Calculated properties

We ran PBEsol on a (010)-oriented surface of monoclinic IrPtSi$_{2}$ in P2$_{1}$/m (5.3 Å film) and found that its surface energy per unit area is 2.12 J/m^2. We ran SevenNet-l3i5 (machine-learned potential) on a (100)-oriented surface of orthorhombic WMo in Cmmm (6.3 Å film) and found that its surface energy per unit area is 4.22 J/m^2. When a (110)-oriented surface of orthorhombic BaSrSi$_{4}$ in C222$_{1}$ (6.7 Å film) is calculated with r2SCAN+SOC (remark: doubtful: it includes the strain energy of another functional's geometry), the surface energy per unit area is 0.91 J/m^2. When a (11$\bar{2}$0)-oriented surface of hexagonal RbSrCO$_{3}$F in P$\bar{6}$m2 (13.2 Å film) is calculated with r2SCAN, the surface energy per unit area is 0.51 J/m^2. When a (010)-oriented surface of orthorhombic TaNb$_{3}$Ru$_{4}$ in Cmmm (6.0 Å film) is calculated with PET-MAD-S 1.6 (machine-learned potential), the surface energy per unit area is 3.17 J/m^2. We ran PBEsol on a (100)-oriented surface of tetragonal In$_{5}$P$_{3}$Sb$_{2}$ in I$\bar{4}$m2 (4.3 Å film) and found that its surface energy per unit area is 0.46 J/m^2. We ran PET-OMat-S (machine-learned potential) on a (010)-oriented surface of orthorhombic SnPb$_{2}$SiCGe$_{3}$ in Amm2 (20.7 Å film) and found that its surface energy per unit area is 0.63 J/m^2. When a (110)-oriented surface of fct CoPt (7.6 Å film) is calculated with MEAM (force field), the surface energy per unit area is 2.38 J/m^2. When a (11$\bar{2}$0)-oriented surface of trigonal PtNiAl$_{3}$ in P3m1 (8.2 Å film) is calculated with r2SCAN, the surface energy per unit area is 1.70 J/m^2. We ran BLYP+D3 on the (100) surface of In2SeS in Pmn21 (4.1 Å film) (remark: doubtful: it includes the strain energy of another functional's geometry) and found that its surface energy per unit area is 0.46 J/m^2. We ran PBE+D3(BJ)+U on a (10$\bar{1}$0)-oriented surface of zincite (zinc oxide) (11.2 Å film) (remark: doubtful: it includes the strain energy of another functional's geometry) and found that its surface energy per unit area is 1.23 J/m^2. When a (11$\bar{2}$0)-oriented surface of wurtzite boron nitride (5.1 Å film) is calculated with LDA (remark: doubtful: it includes the strain energy of another functional's geometry), the surface energy per unit area is 2.65 J/m^2. When a (010)-oriented surface of orthorhombic PtNiSi$_{2}$ in Pmc2$_{1}$ (11.7 Å film) is calculated with PET-MAD-S 1.6 (machine-learned potential), the surface energy per unit area is 2.28 J/m^2. We ran SevenNet-0 (machine-learned potential) on a (010)-oriented surface of monoclinic Mg$_{3}$CdO$_{4}$ in C2/m (6.2 Å film) and found that its surface energy per unit area is 1.65 J/m^2. When a (0001)-oriented surface of alpha-quartz silica (9.2 Å film) is calculated with LDA (remark: doubtful: it includes the strain energy of another functional's geometry), the surface energy per unit area is 2.46 J/m^2. Experiment gives SiO2 (quartz, P3121) a mean surface energy of 0.78 J/m² (powder). When a (11$\bar{2}$0)-oriented surface of trigonal Cd$_{2}$PI in P3m1 (10.9 Å film) is calculated with PET-OMAD-S+D3(BJ) (machine-learned potential), the surface energy per unit area is 0.47 J/m^2.